Simulation summary

We ran r²SCAN+rVV10 on CoSeI (Pmmn) and found that its plasma energy ħω_p is 2.01 eV, its root-mean-square Fermi velocity is 3.67 ×10⁵ m/s, its product of resistivity and mean free path is 50.2 ×10⁻¹⁶ Ω m², its lowest free-carrier plasma energy is 0.75 eV, its largest principal value of ω_p is 3.19 eV and its figure of merit ρλ along the optimal transport axis is 22.0 ×10⁻¹⁶ Ω m².
We ran r²SCAN on AlNaSSe (Cc, monoclinic) and found that its Al 3p PDOS per atom integrated over occupied states is 1.6, its Se 4p PDOS per atom integrated over occupied states is 4.9, its centre of gravity of the occupied Se 4p states with respect to the top of the valence band is -1.29 eV, its S 3p PDOS per atom integrated over occupied states is 4.9 and its centre of gravity of the occupied S 3p states with respect to the top of the valence band is -1.80 eV.
When BaCo2Si2 (I4/mmm, tetragonal) is calculated with r²SCAN (remark: metallic, and in good metals electrons carry most of the heat), the κ_e at room temperature (Wiedemann–Franz, PBEsol) is 37 W/(m·K), the K/G is 1.46, the speed of longitudinal sound waves is 5.19 km/s, the transverse acoustic velocity is 3.11 km/s, the average sound velocity is 3.44 km/s, the Θ_D is 386 K and the minimum lattice thermal conductivity κ_min is 0.90 W/(m·K).
When BaIr2Si2 (Fddd, orthorhombic) is calculated with r²SCAN, the calculated band gap E_g is 0.00 eV.